DFT results

TiNb2Mo6 in P-1 by r²SCAN => near-Fermi-level density of states (DOS, window half-width ≈ 0.2 eV) 0.635 states/eV per atom
CuPt₂Co in P4/mmm, tetragonal by r²SCAN => near-Fermi-level density of states (DOS, window half-width ≈ 0.2 eV) 0.662 states/eV per atom, avg. Fermi velocity v_F 4.864 10⁵ m/s, spin polarization near the Fermi level -49.50 %, max. atomic spin moment m_s 2.205 μ_B
Al₂GaC in P6₃/mmc, hexagonal, (10-10) surface, film thickness 13.2 Å by r²SCAN => near-Fermi-level density of states (DOS, window half-width ≈ 0.2 eV) 0.159 states/eV per atom
TiSbSe₄ in C2/m, monoclinic, 2D sheet, 1-layer-thick film by r2SCAN+D3(BJ) => near-Fermi-level density of states (DOS, window half-width ≈ 0.2 eV) 0.372 states/eV per atom
GaCu₂RuSc₄ in R-3m, rhombohedral by PBEsol => near-Fermi-level density of states (DOS, window half-width ≈ 0.2 eV) 0.567 states/eV per atom, G_VRH 49.96 GPa, Young's modulus (Voigt–Reuss–Hill average) 129.8 GPa, C11 179.2 GPa, C12 81.80 GPa, C13 61.80 GPa
HfZr2NbS8 in C2/m, sheet, 2 layers by MS1 => near-Fermi-level density of states (DOS, window half-width ≈ 0.2 eV) 0.310 states/eV per atom
YPt2Ge in Pnma, (001) surface, 8.3 Å film by r2SCAN+SOC (remark: doubtful) => near-Fermi-level density of states (DOS, window half-width ≈ 0.2 eV) 0.368 states/eV per atom
MoTi₄C₄ in I4/m, tetragonal, (001) surface, film thickness 6.5 Å by HSE06 => near-Fermi-level density of states (DOS, window half-width ≈ 0.2 eV) 0.321 states/eV per atom
ZnLa₂Mg in P4/mmm, tetragonal, (110) surface, film thickness 10.7 Å by mBEEF => near-Fermi-level density of states (DOS, window half-width ≈ 0.2 eV) 0.896 states/eV per atom
AlNi₂Nb in P6₃/mmc, hexagonal, (11-20) surface, film thickness 10.0 Å by PBEsol => near-Fermi-level density of states (DOS, window half-width ≈ 0.2 eV) 0.781 states/eV per atom
Ag₂Pd₅Sc in I4/mmm, tetragonal, (100) surface, film thickness 4.0 Å by r2SCAN+D3(BJ) => near-Fermi-level density of states (DOS, window half-width ≈ 0.2 eV) 0.398 states/eV per atom
WTa₂C₃ in I4/mmm, tetragonal, (001) surface, film thickness 13.2 Å by HSE06 => near-Fermi-level density of states (DOS, window half-width ≈ 0.2 eV) 0.327 states/eV per atom
RhTa in Pmma, orthorhombic, (100) surface, film thickness 6.8 Å by PBEsol => near-Fermi-level density of states (DOS, window half-width ≈ 0.2 eV) 1.236 states/eV per atom
Bi₂SnBa in Cmcm, orthorhombic, (110) surface, film thickness 9.0 Å by vdW-DF3-opt2 => near-Fermi-level density of states (DOS, window half-width ≈ 0.2 eV) 0.635 states/eV per atom
YMn2GeSi in I4mm, (100) surface, 5.8 Å film by PBEsol => near-Fermi-level density of states (DOS, window half-width ≈ 0.2 eV) 0.828 states/eV per atom, spin polarization near the Fermi level -25.94 %, max. atomic spin moment m_s 2.709 μ_B
W2ReS6 in Cm, sheet, 1 layer by rev-vdW-DF2 => near-Fermi-level density of states (DOS, window half-width ≈ 0.2 eV) 0.518 states/eV per atom
NiAg₂Sr₂O₂Se₂ in I4/mmm, tetragonal, (100) surface, film thickness 4.0 Å by PBEsol+SOC => near-Fermi-level density of states (DOS, window half-width ≈ 0.2 eV) 0.391 states/eV per atom, max. atomic spin moment m_s 1.182 μ_B, maximum absolute site-resolved orbital moment m_orb 0.132 μ_B
Al₅Ti₂ in C2/m, monoclinic, (100) surface, film thickness 17.0 Å by HSE06 => near-Fermi-level density of states (DOS, window half-width ≈ 0.2 eV) 0.499 states/eV per atom
Ti₂BN in Cmcm, orthorhombic, (100) surface, film thickness 6.2 Å by r²SCAN => near-Fermi-level density of states (DOS, window half-width ≈ 0.2 eV) 0.519 states/eV per atom
dinickel silicide (Ni₂Si) in P-62m, hexagonal, (10-10) surface, film thickness 16.6 Å by HSE06 => near-Fermi-level density of states (DOS, window half-width ≈ 0.2 eV) 0.296 states/eV per atom
Au₂ScSi in Cmcm, orthorhombic, (001) surface, film thickness 13.9 Å by BEEF-vdW => near-Fermi-level density of states (DOS, window half-width ≈ 0.2 eV) 0.488 states/eV per atom
RhLa₂As₂ in P6₃/mmc, hexagonal, (11-20) surface, film thickness 6.4 Å by EV93 => near-Fermi-level density of states (DOS, window half-width ≈ 0.2 eV) 0.855 states/eV per atom
In₂PdLa₃Mg₃, slab cut parallel to the (10-10) plane, ≈13-Å-thick layer, indices in the ordered crystal's lattice basis by r²SCAN => near-Fermi-level density of states (DOS, window half-width ≈ 0.2 eV) 1.028 states/eV per atom
Mg2RhAu in P4/mmm, (110) surface, 6.9 Å film by HSE06 => near-Fermi-level density of states (DOS, window half-width ≈ 0.2 eV) 0.336 states/eV per atom
CsCl-type LaAg in Pm-3m, (110) surface, 13.3 Å film by WC => near-Fermi-level density of states (DOS, window half-width ≈ 0.2 eV) 1.194 states/eV per atom
RhTaP in Pnma, orthorhombic, (001) surface, film thickness 10.7 Å by HISS => near-Fermi-level density of states (DOS, window half-width ≈ 0.2 eV) 0.560 states/eV per atom
AgCuSb in P4/nmm, (100) surface, 12.5 Å film by HISS => near-Fermi-level density of states (DOS, window half-width ≈ 0.2 eV) 0.273 states/eV per atom
CuRh₅ in C2/m, monoclinic, (010) surface, film thickness 7.5 Å by HSE06 => near-Fermi-level density of states (DOS, window half-width ≈ 0.2 eV) 0.996 states/eV per atom
Pd₅V₄, slab cut parallel to the (001) plane, with a thickness of about 7 Å by r²SCAN => near-Fermi-level density of states (DOS, window half-width ≈ 0.2 eV) 0.950 states/eV per atom
Zn₂TiMg, slab cut parallel to the (110) plane, ca. 9 Å thick, outermost magnesium exchanged for silver by PBEsol => near-Fermi-level density of states (DOS, window half-width ≈ 0.2 eV) 0.748 states/eV per atom, spin polarization near the Fermi level 14.90 %, max. atomic spin moment m_s 0.731 μ_B
Cu₄ScP₂ in R-3m, rhombohedral by MGGAC => near-Fermi-level density of states (DOS, window half-width ≈ 0.2 eV) 0.160 states/eV per atom
BaCd2 in Imma, (110) surface, 11.0 Å film by PBEsol => near-Fermi-level density of states (DOS, window half-width ≈ 0.2 eV) 0.801 states/eV per atom